Q: What does BLYP give for Mg3BeO4 [P63mc] (remark: doubtful: it includes the strain energy of another functional's geometry)?
A: The E_mix (ref. BeO and MgO, both P63mc) is 60.27 meV per atom.